DFT results

Within DFT (r2SCAN), O-vacancy defect near the interface of an amorphous Al2O3 film on amorphous SiO2 (6.1 Å into the amorphous SiO2 from interface 1, total charge 0, reaction: among the atoms of Si-Si + HF, a step that breaks F-H and forms Si-H and Si-F) (remark: one path at one site in one model; may include a change elsewhere in the stack; the reactants have a lower arrangement; not checked against measurements) is found to have an E_IS − E(site⁰) − E(HF, gas) of -0.22 eV.